Simulation summary

## Pd4Ag3 (I4/mmm)
r2SCAN results
ε″ (interband, 3 eV): 9.3
ε″ (interband, 5 eV): 4.5